DFT results

formula; space group; case; functional; remark; result
V_Si near the Al₂O₃/Si(001) interface; -; 1.8 Å into the Si from interface 2, the lower (001) face of Si against Al2O3, at a site bonded to 4 Si; hybrid DFT (HSE06); "one site in one model; one charge is only metastable; the defect moves or rebonds away from this site; includes a wider rearrangement of the stack; this method missed its lab check; includes rebonding"; mass-weighted structural difference between the equilibrium geometries in charge states +1 and 0 11.8 amu^½ Å
rutile stannic oxide; -; N_O, net spin 1 μB at charge +4 and 2 μB at charge +3, in a metastable form at charge +3; DD-r2SCAN; "it has rearranged away from the named sites; the same atoms are lower as another defect; one charge is never the lowest (negative U)"; "generalised configuration coordinate offset ΔQ between the +4 and +3 charge states 3.23 amu^½ Å; ΔR_max between charge states +4 and +3 0.18 Å"
germanium; -; N_Ge–Al_Ge complex, net spin 0 μB at charge 0 and 1 μB at charge -1; hybrid DFT (HSE06); one charge is never the lowest (negative U); "generalised configuration coordinate offset ΔQ between the 0 and -1 charge states 5.03 amu^½ Å; ΔR_max between charge states 0 and -1 0.50 Å"
an O dangling bond (backed by one Al) near the interface of amorphous Al2O3 on monolayer MoS2; -; 0.3 Å into the amorphous Al2O3 from interface 2; HSE06+D3(BJ); "one site in one model; a nearby site is lower; a lower state of another sort isn't counted; includes a wider rearrangement of the stack; not converged with the cell's size; this method missed its lab check; includes rebonding"; mass-weighted structural difference between the equilibrium geometries in charge states +1 and -1 8.8 amu^½ Å
silicon; -; Cᵢ–Te_Si complex, net spin 1 μB at charge +1 and 0 μB at charge 0; DD-r2SCAN; -; "generalised configuration coordinate offset ΔQ between the +1 and 0 charge states 1.04 amu^½ Å; ΔR_max between charge states +1 and 0 0.10 Å"
alpha-quartz silicon dioxide; -; Liᵢ–Mg_Si complex, net spin 1 μB at charge 0 and 0 μB at charge -1; HISS; -; "generalised configuration coordinate offset ΔQ between the 0 and -1 charge states 2.16 amu^½ Å; ΔR_max between charge states 0 and -1 0.19 Å"
HfZrO4; Pc; Ge on Hf's site, net spin 0 μB at charge 0 and 1 μB at charge -1; DFT (r2SCAN); one charge is never the lowest (negative U); "generalised configuration coordinate offset ΔQ between the 0 and -1 charge states 4.40 amu^½ Å; ΔR_max between charge states 0 and -1 0.62 Å"
vacant O site near the amorphous SiO₂/monolayer MoS₂ interface; -; 7.3 Å into the amorphous SiO2 from interface 2, at a site bonded to 2 Si; HSE06+D3(BJ); "one site in one model; one charge is only metastable; this method missed its lab check; includes rebonding"; mass-weighted structural difference between the equilibrium geometries in charge states +1 and 0 9.7 amu^½ Å
C; Fd-3m; Pd on C's site, net spin 0 μB at charge +2 and 1 μB at charge +1; HISS; -; "generalised configuration coordinate offset ΔQ between the +2 and +1 charge states 1.42 amu^½ Å; ΔR_max between charge states +2 and +1 0.13 Å"
beta-silicon nitride; P6₃/m; Ge_Si–C_Si complex, net spin 0 μB at charge 0 and 1 μB at charge -1, in a metastable form at charge 0; HISS; -; "generalised configuration coordinate offset ΔQ between the 0 and -1 charge states 3.50 amu^½ Å; ΔR_max between charge states 0 and -1 0.51 Å"
alpha-aluminum oxide; -; V_O–Y_Al complex, net spin 0 μB at charge +2 and 1 μB at charge +1, in a metastable form at charge +1; DFT (r2SCAN); -; "generalised configuration coordinate offset ΔQ between the +2 and +1 charge states 1.63 amu^½ Å; ΔR_max between charge states +2 and +1 0.20 Å"
gallium(III) nitride; -; Hᵢ–Mn_Ga complex, net spin 4 μB at charge +1 and 5 μB at charge 0; DFT (r2SCAN); -; "generalised configuration coordinate offset ΔQ between the +1 and 0 charge states 1.61 amu^½ Å; ΔR_max between charge states +1 and 0 0.17 Å"
hexagonal lanthana; -; C_O, net spin 1 μB at charge -1 and 0 μB at charge -2; hybrid DFT (HSE06); -; "generalised configuration coordinate offset ΔQ between the -1 and -2 charge states 2.22 amu^½ Å; ΔR_max between charge states -1 and -2 0.06 Å"
aluminum nitride; -; V_Al–Si_Al complex, net spin 2 μB at charge 0 and 1 μB at charge -1; DFT (r2SCAN); -; "generalised configuration coordinate offset ΔQ between the 0 and -1 charge states 0.97 amu^½ Å; ΔR_max between charge states 0 and -1 0.09 Å"
cubic Y2O3; Ia-3; Si on Y's site, on the Y site with 6 O neighbours at a mean 2.28 Å, net spin 1 μB at charge +2 and 0 μB at charge +1; DFT (r2SCAN); -; "generalised configuration coordinate offset ΔQ between the +2 and +1 charge states 2.40 amu^½ Å; ΔR_max between charge states +2 and +1 0.14 Å"
an N vacancy near the interface of Si3N4 on GaN(1-100); -; 0.5 Å into the GaN from interface 2, at a site bonded to 3 Ga + 1 Si; hybrid DFT (HSE06); "one site in one model; one charge is only metastable; this method missed its lab check; includes rebonding"; mass-weighted structural difference between the equilibrium geometries in charge states -1 and -3 7.6 amu^½ Å
monoclinic hafnia; -; Ti_Hf–Mg_Hf complex, net spin 0 μB at charge -2 and 1 μB at charge -3; hybrid DFT (HSE06); the pair isn't bound at some charges; "generalised configuration coordinate offset ΔQ between the -2 and -3 charge states 1.61 amu^½ Å; ΔR_max between charge states -2 and -3 0.12 Å"
extra O atom at an interstitial site near the amorphous HfO₂/amorphous InGaZn₄O₇ interface; -; 4.0 Å into the amorphous InGaZn4O7 from interface 2, bonded to 1 O at charge +2, bonded to 4 Zn at charge -2; hybrid DFT (HSE06); "one site in one model; a metastable level; the glass itself may hold the carrier; this method missed its lab check; includes rebonding"; mass-weighted structural difference between the equilibrium geometries in charge states 0 and -1 8.9 amu^½ Å
bixbyite indium(III) oxide; Ia3̄; V_O–N_O complex, net spin 1 μB at charge +2 and 0 μB at charge +1, in a metastable form at charge +1; hybrid DFT (HSE06); one charge is never the lowest (negative U); "generalised configuration coordinate offset ΔQ between the +2 and +1 charge states 3.33 amu^½ Å; ΔR_max between charge states +2 and +1 0.36 Å"
hafnium orthosilicate; I4₁/amd; Co_Hf, net spin 5 μB at charge 0 and 4 μB at charge -1; DD-r2SCAN; -; "generalised configuration coordinate offset ΔQ between the 0 and -1 charge states 2.90 amu^½ Å; ΔR_max between charge states 0 and -1 0.16 Å"
zinc telluride; -; Fe_Zn, net spin 4 μB at charge 0 and 3 μB at charge -1; hybrid DFT (HSE06); -; "generalised configuration coordinate offset ΔQ between the 0 and -1 charge states 1.91 amu^½ Å; ΔR_max between charge states 0 and -1 0.05 Å"
rutile TiO2; P42/mnm; Au on Ti's site, net spin 1 μB at charge 0 and 0 μB at charge -1, in a metastable form at charge 0 and -1; HISS; "one charge is never the lowest (negative U); depends on the cell's size; a lower state was found"; "generalised configuration coordinate offset ΔQ between the 0 and -1 charge states 1.38 amu^½ Å; ΔR_max between charge states 0 and -1 0.15 Å"
4H-silicon carbide; -; Mg_Si–Ge_Si complex, on the hexagonal site of Si and the quasi-cubic site of Si, net spin 1 μB at charge -1 and 0 μB at charge -2; DFT (r2SCAN); the pair isn't bound at some charges; "generalised configuration coordinate offset ΔQ between the -1 and -2 charge states 0.71 amu^½ Å; ΔR_max between charge states -1 and -2 0.06 Å"
monoclinic zirconium dioxide; -; Cᵢ, net spin 1 μB at charge +3 and 0 μB at charge +2, in a metastable form at charge +2; HISS; one charge is never the lowest (negative U); "generalised configuration coordinate offset ΔQ between the +3 and +2 charge states 2.63 amu^½ Å; ΔR_max between charge states +3 and +2 0.31 Å"